Calculated properties

Ga2BAs3 (Imm2, #44) / DFT (PBE) / longest center-to-vertex distance in the As coordination polyhedron: 2.491 angstrom
InGa2AlAs4 (Cm, #8), -0.75% strain applied along the [001] axis / DFT-LDA / longest center-to-vertex distance in the As coordination polyhedron: 2.600 angstrom / mean strain normal to the load axis: 0.197 %
InGaAsSb (Pm, #6), -3% equibiaxial strain in (010) / DFT (PBEsol) / longest center-to-vertex distance in the As coordination polyhedron: 2.630 angstrom / out-of-plane strain normal to (010): 2.430 %
GaAlAsBi (Pmm2, #25), +2% strain applied along the [001] axis / DFT (PBE) / longest center-to-vertex distance in the As coordination polyhedron: 2.568 angstrom / mean strain normal to the load axis: -0.594 %
Al5GaAs4Sb2 (P1, #1), -2% equibiaxial strain in (100) / DFT (PBE) / longest center-to-vertex distance in the As coordination polyhedron: 2.488 angstrom / out-of-plane strain normal to (100): 1.260 %
MnAs (Pnma, #62), -1.5% equibiaxial strain in (001) / DFT (PBEsol) / longest center-to-vertex distance in the As coordination polyhedron: 2.535 angstrom / out-of-plane strain normal to (001): 1.298 %
Mg3PAs (Pmm2, #25), -1.5% equibiaxial strain in (010) / DFT (PBEsol) / longest center-to-vertex distance in the As coordination polyhedron: 2.693 angstrom / out-of-plane strain normal to (010): 0.829 %
Nb2AsP (Imm2, #44), +0.5% equibiaxial strain in (001) / DFT (PBE) / longest center-to-vertex distance in the As coordination polyhedron: 2.632 angstrom / out-of-plane strain normal to (001): -0.469 %
Al2PAs (Pm, #6), +1.6% strain applied along the [010] axis / DFT (PBE) / longest center-to-vertex distance in the As coordination polyhedron: 2.480 angstrom / mean strain normal to the load axis: -0.396 %